r²SCAN+rVV10 run on BeIn6F8 (space group F-43m) finished: average volume per atom = 20.5 Å³ per atom
r²SCAN+rVV10 run on V8N(110) on top of K3Sb(10-11) (remark: this method failed a lab check: work of separation) finished: work of interfacial separation = 1.23 J/m^2
r²SCAN+rVV10 run on Fm-3m NiSi2(110) on F-43m AlP(110) (remark: this method failed a lab check: work of separation) finished: work of interfacial separation = 1.65 J/m^2
r²SCAN+rVV10 with HSE06 band edges run on Mg2GeO4(110) on top of ScAlN2(010) [wurtzite (10-10)], fit 2 finished: VBO (Mg2GeO4 relative to ScAlN2) = -3.08 eV, CBO (Mg2GeO4 relative to ScAlN2) = -2.04 eV
r²SCAN with HSE06 band edges run on In/HfSiO4 (remark: a learned potential made the glass; doubtful) finished: p-SBH = 4.54 eV
r²SCAN+rVV10 with HSE06 band edges run on ScS(100)/cubic ZnS(110) interface (remark: this method failed a lab check: a barrier's change between two metals on one substrate) finished: n-SBH = 0.865 eV, p-SBH = 2.54 eV
r²SCAN+rVV10 with HSE06 band edges run on MgBr2(0001) on top of Ag2BaGeS4(100) finished: VBO (MgBr2 relative to Ag2BaGeS4) = -2.69 eV, CBO (MgBr2 relative to Ag2BaGeS4) = 1.14 eV
HSE06 + SOC run on junction between Ga0.5625In0.4375As and In0.1875Al0.8125As0.75Sb0.25, strained to In0.9125Al0.0875As (001) finished: CBO (In0.1875Al0.8125As0.75Sb0.25 relative to Ga0.5625In0.4375As) = 0.930 eV, VBO (Ga0.5625In0.4375As relative to In0.1875Al0.8125As0.75Sb0.25) = 0.195 eV, computed band gap Eg of Ga0.5625In0.4375As = 0.262 eV, computed band gap Eg of In0.1875Al0.8125As0.75Sb0.25 = 1.39 eV
r²SCAN+rVV10 run on 1L TiS3/Mg(0001) interface (remark: the sheet didn't stay whole) finished: unrelaxed work of separation W_sep = 6.31 J/m^2, sheet-to-surface distance = 1.80 angstrom, work function Φ of the contact = 3.90 eV, vacuum-level shift ΔE_vac upon sheet adsorption = 0.892 eV
r²SCAN+rVV10 with HSE06 band edges run on Ti5Se4(110)/CaO2(001) interface (remark: this method failed a lab check: a barrier's change between two metals on one substrate) finished: n-SBH = 2.85 eV, p-SBH = 2.26 eV
r²SCAN+rVV10 run on I4/mmm In(101) on F-43m GaSb(111)B, fit 2 (remark: this method failed a lab check: work of separation) finished: work of interfacial separation = 0.995 J/m^2
r²SCAN+rVV10 run on Re(0001)/Ca-terminated CaSnO3(010) (orthorhombic perovskite structure) finished: separation between the metal and substrate slabs = 2.38 angstrom
r²SCAN with HSE06 band edges run on Sn on InGaAs2(001) (remark: this method failed a lab check: a barrier's change between two contacts on one III–V crystal; this method failed a lab check: a barrier's change between two nitrides or other such compounds on Si or Ge) finished: n-SBH = 0.00956 eV, p-SBH = 0.509 eV
r²SCAN+rVV10 run on Fm-3m Ni(110) on P63/mmc MoTe2(0001) (remark: this method failed a lab check: work of separation) finished: work of interfacial separation = 1.39 J/m^2
r²SCAN+rVV10 with HSE06 band edges run on BaS(100) on top of MgO(100), fit 2 finished: VBO (BaS relative to MgO) = 1.03 eV, CBO (BaS relative to MgO) = -2.60 eV
r²SCAN+rVV10 with HSE06 band edges run on LaOBr(001) on top of monoclinic Ga2O3(100) finished: VBO (LaOBr relative to Ga2O3) = 0.0538 eV, CBO (LaOBr relative to Ga2O3) = 0.911 eV
HSE06 + SOC run on junction between Ga0.0625In0.9375As and In0.25Al0.75As0.25Sb0.75, strained to In0.875Al0.125As (001) finished: CBO (In0.25Al0.75As0.25Sb0.75 relative to Ga0.0625In0.9375As) = 1.34 eV, VBO (Ga0.0625In0.9375As relative to In0.25Al0.75As0.25Sb0.75) = -0.266 eV, computed band gap Eg of Ga0.0625In0.9375As = 0.322 eV, computed band gap Eg of In0.25Al0.75As0.25Sb0.75 = 1.40 eV
r²SCAN+rVV10 run on P-4m2 InGaAs2(100) [zincblende (110)] on Fd-3m Ge(110) finished: work of interfacial separation = 2.03 J/m^2, minimum distance across the interface d_min = 2.44 angstrom, dipole potential step across the interface = -0.0671 eV
r²SCAN+rVV10 with HSE06 band edges run on AlB2-type YSi2(10-11)/InGaN2(100) [wurtzite (11-20)] interface, fit 2 (remark: this method failed a lab check: a barrier's change between two metals on one substrate) finished: n-SBH = -0.0632 eV, p-SBH = 1.66 eV
r²SCAN+rVV10 with HSE06 band edges run on Si(110) on top of SrNb2O6(010) finished: VBO (Si relative to SrNb2O6) = 3.69 eV, CBO (Si relative to SrNb2O6) = 0.296 eV
r²SCAN+rVV10 with HSE06 band edges run on CaS(100) on top of Mg2Sn(111) finished: VBO (CaS relative to Mg2Sn) = -3.16 eV, CBO (CaS relative to Mg2Sn) = 0.190 eV
r²SCAN+rVV10 run on Ir(001)/Zr-terminated SrZrO3(010) (orthorhombic perovskite structure) finished: separation between the metal and substrate slabs = 2.07 angstrom
r²SCAN+rVV10 with HSE06 band edges run on BaF2(110) on top of YNiSb(100), fit 3 finished: VBO (BaF2 relative to YNiSb) = -6.50 eV, CBO (BaF2 relative to YNiSb) = 1.94 eV
HSE06 + SOC run on junction between Al0.0625In0.9375As and Al0.75In0.25Sb, strained to Al0.75In0.25Sb (110) (remark: a layer has next to no gap) finished: CBO (Al0.75In0.25Sb relative to Al0.0625In0.9375As) = 1.64 eV, VBO (Al0.0625In0.9375As relative to Al0.75In0.25Sb) = -0.211 eV, computed band gap Eg of Al0.0625In0.9375As = -0.0173 eV, computed band gap Eg of Al0.75In0.25Sb = 1.41 eV
r²SCAN+rVV10 run on MgBr2(0001) on top of TiS2(0001) finished: work of interfacial separation = 0.209 J/m^2, minimum distance across the interface d_min = 3.42 angstrom, dipole potential step across the interface = -0.143 eV
r²SCAN+rVV10 run on Mo2Ni3P (space group R-3m), partner: Zn(0001) finished: DFT (r2SCAN+rVV10) work of adhesion to the zinc (0001) surface = 3.37 J/m^2
HSE06 + SOC run on junction between In0.125Al0.75Ga0.125N and AlN, strained to AlN (0001) (remark: this method failed a lab check: barrier for holes) finished: VBO (In0.125Al0.75Ga0.125N relative to AlN) = 0.480 eV
r2SCAN meta-GGA run on Tl2Ge2O7 (space group C2/m), (001)-oriented surface (remark: may be polar) finished: γ_surf = 1.99 J/m^2
a dielectric-dependent hybrid + SOC run on β-Al0.75In0.25GaO3/β-Al1.5In0.25Ga0.25O3 on β-AlGaO3(−201) (remark: this method failed a lab check: barrier for holes) finished: VBO (β-Al0.75In0.25GaO3 relative to β-Al1.5In0.25Ga0.25O3) = 0.219 eV
r²SCAN+rVV10 with HSE06 band edges run on R-3c NdAlO3(10-14) on P3221 SiO2(10-10) (remark: 4f levels left out) finished: VBO (NdAlO3 relative to SiO2) = 1.47 eV, CBO (NdAlO3 relative to SiO2) = -0.719 eV
r2SCAN meta-GGA run on V3Re4Co (space group Im-3m) finished: largest atom-resolved magnetic moment = 1.81 μB, volume magnetization μ0M = 0.25 T, abs(P(EF)) = 29 %, E(lowest non-FM order) − E(FM) = 25 meV per magnetic atom
r²SCAN+rVV10 run on Fm-3m BaS(100) on Fm-3m NaCl(100) finished: work of interfacial separation = 0.265 J/m^2, minimum distance across the interface d_min = 2.92 angstrom, dipole potential step across the interface = 0.234 eV